Task: estimate the RPBE//rev-vdW-DF2 result for the reaction Ir(hfac)(CO)2* → Ir(CO)2* + hfac* on Ir(211) precovered with 7.7 CO per nm² (1.82 nm² cell, hfac: hexafluoroacetylacetonate) (remark: it may split as it lands; only an estimate, as no saddle converged; the reactant is unbound in this method, so this means little).
Answer: transition-state energy relative to the adsorbed reactant 0.56 eV

Task: estimate the rev-vdW-DF2 result for the reaction Rh(acac)(cod)* → Rh(CH3C(O)CHC(CH2)O)(cod)* + H* on Rh(211) precovered with 11.2 B per nm² (1.78 nm² cell, acac: acetylacetonate, cod: 1,5-cyclooctadiene) (remark: this method missed its lab check on clean surfaces' barriers; the surface itself rearranges).
Answer: transition-state energy relative to the adsorbed reactant 0.53 eV and ETS − E(gas-phase reactant) -2.47 eV

Q: What does r2SCAN+rVV10//rev-vdW-DF2 give for adsorbed Ru(acac)3 → adsorbed Ru(CH3C(O)CHC(CH2)O)(acac)2 + adsorbed H on Ru(10-15) pre-covered by H at 8.9 nm⁻² (1.69 nm² cell, acac: acetylacetonate) (remark: the same calculation in rev-vdW-DF2 missed its lab check on clean surfaces' barriers)?
A: The transition-state energy relative to the adsorbed reactant is 0.12 eV, the ETS − E(gas-phase reactant) is -4.27 eV and the difference in gas-referenced transition-state energy between the covered and clean surfaces (covered − clean) is 1.71 eV.

Q: What does optB88-vdW//rev-vdW-DF2 give for the reaction CH3CH2OH* → CH3CHOH* + H* on Mo(110) precovered with 4.5 N(CH3)2 per nm² (1.12 nm² cell) (remark: the same calculation in rev-vdW-DF2 missed its lab check on clean surfaces' barriers; the layer rearranges into a higher form than its reference, and a lower one may exist)?
A: The transition-state energy relative to the adsorbed reactant is 0.88 eV, the transition-state energy relative to the separately adsorbed products is 1.00 eV and the ETS − E(gas-phase reactant) is 0.42 eV.